We ran r²SCAN on PdPt4S5 (Cccm) and found that its average volume per atom is 18.7 A^3/atom.
When a neutral Va<sub>Bi</sub> center in BiNd<sub>2</sub>O<sub>2</sub> (No. 139) is calculated with r²SCAN+rVV10 (remark: 4f moments left out), the total magnetic moment change ΔM upon vacancy formation is 0.00 μ_B.